Simulation summary

Q: What does transition-state theory on rev-vdW-DF2//r2SCAN+rVV10 give for the reaction Ga(CH3)3(g) + H* → Ga(CH3)2* + CH4(g) (exchange with a surface group; the two bonds swap partners) at a surface Ge atom on Ge(110) surface with H termination (A = 1.36 nm² per surface cell) (remark: not checked against measurements)?
A: The log10 r (r in s⁻¹ per free site), from the gas phase at 1 Torr and 300 °C is -6.1, the log10 r (r in s⁻¹ per free site), from the gas phase at 1 Torr and 400 °C is -5.2, the log10 r (r in s⁻¹ per free site), from the gas phase at 1 Torr and 500 °C is -4.5, the log10(k/s⁻¹) from the adsorbed state at 300 °C is 3.2, the log10(k/s⁻¹) from the adsorbed state at 400 °C is 4.5 and the log10(k/s⁻¹) from the adsorbed state at 500 °C is 5.4.

Q: What does transition-state theory on HSE06-D3(BJ)//r2SCAN+rVV10 give for the ligand transfer O* + BF3 → O-BF2* + F*, which hands F to a top Si atom (originally bonded to 4 O) on amorphous SiO2 containing 1.4 free OH per nm² (surface area of 1.45 nm² per cell) (remark: not checked against measurements; one patch of a glass that a learned potential made; the site is in a strained three-membered ring; the surface is metastable, as it has a lower form)?
A: The log10 r (r in s⁻¹ per free site) from the gas phase at 1 Torr, 150 °C is 2.2, the log10 r (r in s⁻¹ per free site) from the gas phase at 1 Torr, 250 °C is 2.0, the log10 r (r in s⁻¹ per free site) from the gas phase at 1 Torr, 350 °C is 1.8, the log10(k/s⁻¹) from the adsorbed state at 150 °C is 8.4, the log10(k/s⁻¹) from the adsorbed state at 250 °C is 9.1 and the log10(k/s⁻¹) from the adsorbed state at 350 °C is 9.6.